DFT results

When the gas-phase dissociation AlCl3(NCMe) → AlCl3 + MeCN (NCMe: acetonitrile) is calculated with CCSD(T)//ωB97X-D3(BJ) (remark: not checked against measurements), the bond dissociation energy at 0 K is 1.22 eV. We ran ωB97M-V//ωB97X-D3(BJ) on the gas-phase dissociation nPr⁺ (rearranged) → C2H4⁺ + CH3 (parent molecule: propyl radical) (remark: not checked against measurements) and found that its dissociation energy at 0 K is 4.16 eV. We ran DFT (PBEsol) on Sn_Al in CsCl-type nickel monoaluminide (remark: not checked against measurements) and found that its relaxation volume is 7.2 Å³, its slope of the formation energy with tensile biaxial strain in the (001) plane is -54 meV/% and its slope of the formation energy with tensile strain under uniaxial stress along [100] is -16 meV/%. When an O atom (bonded to 3 In and 1 Zn; 2.64 Å from the defect) at interstitial H (charge -1; as a hydroxyl; nearest metals Zn at 2.3 Å, In at 2.5 Å, In at 2.6 Å, In at 2.6 Å and In at 2.8 Å) in amorphous In-Ga-Zn oxide (In:Ga:Zn = 4:1:1) is calculated with r2SCAN meta-GGA (remark: such values missed their lab check; a learned potential made the glass; it may ionize in a larger cell; metals trap two of the electrons, and in HSE06 such forms are almost never as stable as charge +1), the quadrupole coupling C_Q of ¹⁷O is 3.05 MHz and the field-gradient asymmetry η is 0.60. When the band of the Si-H stretch of SiH bonded to three Si (one mode per cell) at the reacting site before the step Si-H* + Si(nPr)(OMe)3 → Si-Si(nPr)(OMe)2* + MeOH on dimerized Si(100) slab (2×1 reconstruction, one terminal H per dimer atom) (simulation cell of 1.2 nm²) is calculated with r2SCAN+rVV10 (remark: not checked against measurements; this method's intensities are noisy on Si and Ge, and weak ones by twofold or more), the infrared intensity (per cell, field normal to the surface) is 17 km/mol. We ran ωB97M-V without VV10//ωB97X-D3(BJ) on gaseous SnMeBr2 (name: dibromo(methyl)tin) (remark: not checked against measurements) and found that its mean static electronic polarizability is 15.3 Å³. When a C atom (in C4F4; bonded to 2 C, and to 3 Mo of the surface) of reacted hexafluorobutadiene (split into C4F4 (on Mo) and 2 × F (on Mo)) on pristine molybdenum (110) substrate (adsorbed at a surface density of 0.89 × 10¹⁴ per cm²) is calculated with RPBE ΔSCF on r2SCAN+rVV10 geometries (remark: its lab check passed, but had no case like this; other products may be lower), the core-level C 1s binding energy (from the Fermi level, calibrated to one measured line) is 283.68 eV. When the Σ5 (310)[001] symmetric tilt grain boundary in CsCl-type IrAl containing interstitial O (area per solute atom of 0.85 nm²) is calculated with RPBE (remark: not checked against measurements), the Rice-Wang change in the work of separation per solute atom (negative if embrittling) (solute at its most stable site on either fracture surface) is -1.38 eV. We ran CCSD(T)//PBE0-D3(BJ) on the gas-phase reaction TaMe5 → TaMe4 + Me and found that its bond dissociation enthalpy at 298 K is 238.0 kJ/mol. When rock salt ZnO with uncompensated vacancies on 4.17% of the O sites (Zn₄₈O₄₆ supercell, zero stress) is calculated with DFT-LDA (remark: the same calculation in r2SCAN+rVV10 missed its lab check), the energy relative to the wurtzite phase is 239.6 meV per formula unit. When Nb_C in cubic diamond (carbon) (ground-state structure at each charge state q) is calculated with HSE06 hybrid DFT, the change in formation energy at a hydrostatic volume change of -1.5% (charge +1, Fermi level at the valence band top) is 638 meV, the change in formation energy at a hydrostatic volume change of +1.5% (charge +1, Fermi level at the valence band top) is -622 meV, the change in formation energy at -2% biaxial strain in the (001) plane in the most favourable orientation (charge +1, Fermi level at the valence band top) is 1634 meV, the change in formation energy at +2% biaxial strain in the (001) plane in the most favourable orientation (charge +1, Fermi level at the valence band top) is -1214 meV, the change in formation energy at -1% strain under uniaxial stress along [110] in the most favourable orientation (charge +1, Fermi level at the valence band top) is 296 meV and the change in formation energy at +1% strain under uniaxial stress along [110] in the most favourable orientation (charge +1, Fermi level at the valence band top) is -416 meV. We ran r2SCAN meta-GGA on HfO₂ (polar orthorhombic, No. 29) doped with Y and Ta on 6.25% and 6.25% of the cation sites respectively ((001) thin film under +2% epitaxial strain, equal biaxial, one Hf₂₈Y₂Ta₂O₆₄ SQS supercell, single-domain, Cartesian 1 along the longest lattice vector of the polar cell, 3 along +P with fluorite as the zero of polarization) (remark: not checked against measurements) and found that its piezoelectric constant e33 is -2.22 C/m², its piezoelectric constant e31 is -3.95 C/m², its piezoelectric constant e32 is -2.12 C/m², its piezoelectric constant e15 is -0.75 C/m² and its piezoelectric constant e24 is 0.35 C/m². We ran HSE06 ΔSCF on r2SCAN+rVV10 geometries on a C atom (in a molecule with no bond to the surface; bonded to 3 H and O) of intact adsorbed MeOH on low-cristobalite SiO₂ (101) facet carrying trimethylsilyloxy groups at 2.4/nm² and OH at 2.4/nm² (adsorbed at a surface density of 0.61 × 10¹⁴ per cm²) (remark: its lab check passed, but had no case like this; one of several forms of this termination) and found that its core-level C 1s binding energy (from the vacuum level of the adsorbate-free surface, calibrated to one measured line) is 291.27 eV. We ran ωB97M-V without VV10//ωB97X-D3(BJ) on gaseous TiMeCl (name: chloro(methyl)titanium) (remark: not checked against measurements) and found that its mean static electronic polarizability is 11.3 Å³. When Hf on Al's site in alpha-Al2O3 in R-3c is calculated with HSE06 hybrid DFT (remark: a further charge may be stable; this method missed its lab check), the highest stable charge is 1 e. We ran r2SCAN+rVV10 on pseudomorphic Os on Ni(100) (3 monolayers) and found that its work function is 5.59 eV, its shortest distance from the first layer to substrate Ni is 2.59 Å, its Bader charge per atom of the first layer is -0.04 e, its magnitude of the top layer's Hirshfeld spin moment per atom is 0.00 μB and its top layer's d-band centre relative to the Fermi level is -2.16 eV. When a Ga atom (bonded to 4 O; 3.37 Å from the defect) at an O vacancy holding two H (charge +2; as one H on metal and a hydroxyl; the missing O was bonded to 2 In, 1 Ga and 1 Zn; nearest metals Ga at 1.8 Å, In at 2.2 Å, Zn at 2.5 Å, In at 2.5 Å and In at 3.6 Å) in amorphous 2:3:1 indium-gallium-zinc oxide is calculated with LAK on r2SCAN geometries (remark: such values missed their lab check; a learned potential made the glass), the quadrupole coupling C_Q of ⁷¹Ga is 12.1 MHz. When phosphorus at the Σ9 (114)[1-10] symmetric tilt grain boundary in fcc iridium (one Ir atom replaced by solute per 1.25 nm² of GB, 0.6 Å from the boundary plane) is calculated with r2SCAN meta-GGA (remark: this method missed its lab check; the solute relaxes over 1 Å off that site), the segregation energy from a substitutional site in bulk Ir (negative if bound) is -2.23 eV. We ran transition-state theory on rev-vdW-DF2//r2SCAN+rVV10 on the reaction Ru(PhEt)(Et-chd) → Ru(PhEt)* + Et-chd* (Ru(PhEt)(Et-chd) = (1-ethyl-1,4-cyclohexadiene)(ethylbenzene)ruthenium) at a full inhibitor layer of trimethoxy(propyl)silane (bound by Si(nPr)(OMe)3 → SiC6H15O3* + ½ H2; 1.9 per nm²), less one molecule per cell, on bare Ru(0001) (1.57 nm² cell, gas at 10 Pa) (remark: not checked against measurements; an upper limit; with estimated vibrations) and found that its log10 of the reaction probability per collision (250 °C) is 0.0. We ran optB88-vdW//rev-vdW-DF2 on CH₂C(O)N* dissociation into CH₂* and NCO* on Cu(111) (remark: the same calculation in rev-vdW-DF2 missed its lab check) and found that its activation barrier from the adsorbed reactant is 0.80 eV. We ran scalar-relativistic LDA on an isolated neutral Ti–Hg atom pair (spin-polarized (unrestricted), lowest state found) (remark: unlike r2SCAN's) and found that its net number of unpaired spins (0.6 Å apart) is 2. When the 180° domain wall on (11-20) in wurtzite Al0.500Mg0.250Hf0.250N (the armchair inversion boundary, one random arrangement of 240 sites) is calculated with PBEsol on r2SCAN+rVV10 geometries (remark: not checked against measurements), the wall energy is 192 mJ/m² and the mean barrier for the wall to move one step, held flat is 98 mJ/m². When hexagonal GaN (P63mc) with O substituting for 6.25% of the N atoms (2.7×10²¹ cm⁻³) (periodically repeated neutral dopants, lattice constants fixed at the undoped r2SCAN values, no SOC) is calculated with r2SCAN meta-GGA (remark: the same calculation in HSE06 missed its lab check), the calculated change in the band gap on doping (between the host-like band edges) is -0.326 eV. We ran r2SCAN ΔSCF on HSE06 geometries on a Si atom (bonded to 3 O at 1.67 to 1.78 Å and 2 C at 1.95 to 2.09 Å; bonded to the added C; 1.2 Å into the amorphous SiO2 from the interface at the C face (000-1) of 4H-SiC) at interstitial C (charge -1; spin moment 1 μB; 0.4 Å into the amorphous SiO2 from the interface at the C face (000-1) of 4H-SiC) in a stack of 4H-SiC with SiO₂ films on its polar faces (model 3) (remark: atoms' shifts narrowly missed their lab check; one small model of the interface; the mean of any spin-split line; a lower structure may be missing; the frozen core made Si's shifts 12% too large in test molecules; not converged with the cell's size) and found that its core-level Si 2p binding-energy shift (relative to the same atom without the defect) is -1.16 eV.